{"compound": "clean Si(001)-(2×1) with a single subsurface C dopant atom just under the site", "system": "reaction PH3(g) → PH2* + H* (dissociative adsorption) at the two atoms of one dimer (bare Si and bare Si), 2.36 nm² cell", "method": "rev-vdW-DF2//r2SCAN+rVV10", "remark": "r2SCAN+rVV10 missed its lab check on barriers", "transition-state energy relative to the separated reactants [eV]": -0.40, "Ea,rev [eV]": 1.93}
{"compound": "SiO₂(101) (α-cristobalite) with a surface hydroxyl density of 4.9 nm⁻² in the form of single silanols", "system": "etch step (*NH)3SiF + H(g) → (*NH)2SiHF + *NH• (H• breaking the Si-N back bond, from the Si side; NH in place of three of the site's O neighbours), 1.63 nm² cell", "method": "RPBE//r2SCAN+rVV10", "remark": "not checked against measurements", "binding energy of the reactant on the surface before reaction (negative if bound) [eV]": 0.08, "product energy relative to the isolated reactants, at the most favourable site found [eV]": 1.02}
{"compound": "defect-free freestanding 1H-WS₂ monolayer with one N atom on it", "method": "RPBE-D3(0) on r2SCAN+rVV10 geometries", "remark": "r2SCAN+rVV10 missed the one such barrier measured; bonds of the sheet break open; the atom probably desorbs more easily than it passes; a lower state that displaces an atom of the sheet isn't counted; partly strain, at r2SCAN+rVV10's lattice constant", "barrier to pass through the sheet from its deepest site [eV]": 1.34}
{"compound": "MoO₂(N(CH₃)₂)F + SiH₃F channel of the bimolecular gas-phase MoO₂F₂ + SiH₃N(CH₃)₂ reaction", "method": "ωB97M-V//ωB97X-D3(BJ)", "remark": "not checked against measurements", "singlet TS enthalpy relative to isolated reactants (T = 298 K) [kJ mol⁻¹]": -30.6}
{"compound": "Cu (111), bare", "system": "tetrakis(dimethylamido)hafnium adsorbed on a full inhibitor layer of thiophene (bound by thiophene → C4H3S* + ½ H2; 4.7 per nm²), 1.48 nm² cell", "method": "r2SCAN+rVV10", "remark": "not checked against measurements", "molecular adsorption energy (negative if bound) [eV]": -0.61}
{"compound": "diamond-cubic Ge", "system": "interstitial K (Kᵢ)", "method": "DFT-HSE06", "nearest-neighbour distance dNN of K (neighbour: Ge), charge +1 [Å]": 2.66}
{"compound": "monoclinic ZrO2", "space_group": "P21/c", "system": "interstitial N, charge -2, spin 1/2, about C1 symmetry, nucleus: Zr with 7 O at 2.10 to 2.44 Å and 1 N at 2.17 Å, 2.17 Å from the atom with the most spin", "method": "DD-PBE0 on HSE06 geometries", "remark": "this charge is never the stable one", "⁹¹Zr nuclear quadrupole coupling constant (NQCC) [MHz]": 26.4, "Voronoi spin population of the atom [electrons]": 0.007}
{"compound": "atomic Cl adsorbed on N/Ti-terminated TiN(100)", "method": "detailed balance with unit sticking on rev-vdW-DF2", "remark": "this method missed its lab check on binding energies", "log10 of the rate constant for desorption in s⁻¹ at 200 °C": -27.7, "log10 of the rate constant for desorption in s⁻¹ at 300 °C": -20.4, "log10 of the rate constant for desorption in s⁻¹ at 400 °C": -15.3}
{"compound": "HCN adsorbed on the Si-terminated NiSi₂(111) surface", "method": "r2SCAN+rVV10//rev-vdW-DF2", "remark": "the same calculation in rev-vdW-DF2 missed its lab check", "adsorbate binding energy (negative = attractive) [eV]": -0.88, "formation energy relative to CH₄(g), NH₃(g) and H₂(g) [eV]": 2.70}
{"compound": "intermediate complex in the ligand exchange TiBr₄ + BH₃ → TiHBr₃ + BH₂Br in the gas phase", "system": "singlet, with both the old and the new bonds", "method": "PBE0-D3(BJ)//ωB97X-D3(BJ)", "remark": "not checked against measurements", "enthalpy at 298 K with respect to the infinitely separated reactants [kJ mol⁻¹]": -78.0}
{"compound": "Ru(0001) slab with H adatoms in threefold fcc sites at full monolayer coverage", "system": "C atom (in C4HF6; bonded to F and 2 C) of reacted hexafluorobutadiene (turned into C4HF6 (with H from the slab, on Ru)), coverage 0.99 per nm²", "method": "PBEsol ΔSCF on r2SCAN+rVV10 geometries", "remark": "not checked against measurements; other products may be lower", "core-level C 1s binding-energy shift (relative to C bonded to 2 C and F in gaseous C4F6, after adding the adsorbate-free surface's work function) [eV]": -2.42}
{"compound": "a free-standing (100) film of 8 cation layers cut from rock salt (Fm-3m) MgO", "system": "2×2 cell, with 2 NH3 taken up on each face per 35 Å² cell", "method": "r2SCAN+rVV10", "remark": "not checked against measurements", "surface energy (mean of both faces, relative to the crystal and free NH3 at 0 K) [J m⁻²]": 0.73, "energy relative to the bulk rock salt (Fm-3m) phase and free NH3 at 0 K [meV per cation]": 99.5}